C5Hf4W (R-3m), under biaxial strain of +0.5% in the (0001) plane by GGA-PBE -> electronic DOS in a window of about ±0.2 eV centered on the Fermi energy 0.197 states/eV per atom
ordered NiGe0.5Si0.5 (Pmc21), under biaxial strain of -3% in the (001) plane by GGA-PBEsol -> electronic DOS in a window of about ±0.2 eV centered on the Fermi energy 0.253 states/eV per atom
CrSSe (P2/m) by vdW-DF-C09 (remark: doubtful) -> electronic DOS in a window of about ±0.2 eV centered on the Fermi energy 0.577 states/eV per atom
LaRu3Si2 (P6/mmm) by RPBE -> electronic DOS in a window of about ±0.2 eV centered on the Fermi energy 0.904 states/eV per atom
Ag3Au5 (I4/mmm) by GGA-PBE (remark: doubtful: the k-mesh, or the interpolation on it, may be too coarse) -> electronic DOS in a window of about ±0.2 eV centered on the Fermi energy 0.287 states/eV per atom
Sb2B3N5 (R3m), +2% uniaxial strain along [0001] by LAK -> electronic DOS in a window of about ±0.2 eV centered on the Fermi energy 0.300 states/eV per atom
B2C2Cd3Pb3 (P-6m2), 16 GPa by rVV10 -> electronic DOS in a window of about ±0.2 eV centered on the Fermi energy 0.325 states/eV per atom
Ir3LaSi2 (P6/mmm), in the unit cell of LaIr3Ge2 by GGA-PBEsol -> electronic DOS in a window of about ±0.2 eV centered on the Fermi energy 0.371 states/eV per atom
Li2InSb (P4/mmm), +2.4% biaxial strain in the (001) plane by revPBE -> electronic DOS in a window of about ±0.2 eV centered on the Fermi energy 0.306 states/eV per atom
Ti5RuAlC3 (R3m), +3% uniaxial strain along [0001] by GGA-PBE -> electronic DOS in a window of about ±0.2 eV centered on the Fermi energy 0.477 states/eV per atom, elastic strain energy 10.12 meV per atom, σ (uniaxial, tension positive) 7.929 GPa
wurtzite BiIn by GGA-PBEsol (remark: doubtful) -> electronic DOS in a window of about ±0.2 eV centered on the Fermi energy 0.061 states/eV per atom
C4NbZr3 (Pm-3m) by r2SCAN meta-GGA -> electronic DOS in a window of about ±0.2 eV centered on the Fermi energy 0.197 states/eV per atom
PbSi2Ge3 (P3m1) by LAK -> electronic DOS in a window of about ±0.2 eV centered on the Fermi energy 0.097 states/eV per atom
GaIn2Te4 (P3m1) by DFT-LDA -> electronic DOS in a window of about ±0.2 eV centered on the Fermi energy 0.452 states/eV per atom
TiNbAlC (P-3m1) by LAK -> electronic DOS in a window of about ±0.2 eV centered on the Fermi energy 0.276 states/eV per atom
Cs2PtAuO6 (Fm-3m), at 20 GPa by GGA-PBEsol -> electronic DOS in a window of about ±0.2 eV centered on the Fermi energy 0.922 states/eV per atom
TaN (P63/mmc) by GGA-PBE -> electronic DOS in a window of about ±0.2 eV centered on the Fermi energy 0.261 states/eV per atom
CFeV (P3m1) by GGA-PBEsol -> electronic DOS in a window of about ±0.2 eV centered on the Fermi energy 1.031 states/eV per atom, average vF 2.214 10⁵ m/s, spin polarization around the Fermi energy 1.84 %, highest spin magnetic moment among all atomic sites 0.753 μ_B
AgAuSb2 (Cmmm), 4.5 GPa by GGA-PBE -> electronic DOS in a window of about ±0.2 eV centered on the Fermi energy 0.381 states/eV per atom, average vF 12.34 10⁵ m/s
AuCoSn8 (C222) by PW91 -> electronic DOS in a window of about ±0.2 eV centered on the Fermi energy 0.432 states/eV per atom
Ni7Pd (Fm-3m) by GGA-PBEsol -> electronic DOS in a window of about ±0.2 eV centered on the Fermi energy 1.623 states/eV per atom, spin polarization around the Fermi energy -79.51 %, highest spin magnetic moment among all atomic sites 0.707 μ_B
Mn3CuAs2 (P4mm), +1.2% uniaxial strain along [110] by DFT-LDA -> electronic DOS in a window of about ±0.2 eV centered on the Fermi energy 0.676 states/eV per atom, spin polarization around the Fermi energy -30.31 %, highest spin magnetic moment among all atomic sites 3.414 μ_B
Au6CoIn2Pd (P3m1) by AM05 (remark: not the ground state; doubtful) -> electronic DOS in a window of about ±0.2 eV centered on the Fermi energy 0.749 states/eV per atom
TaVSe5 (I4mm), at 1 GPa by vdW-DF-cx -> electronic DOS in a window of about ±0.2 eV centered on the Fermi energy 0.631 states/eV per atom, spin polarization around the Fermi energy 6.88 %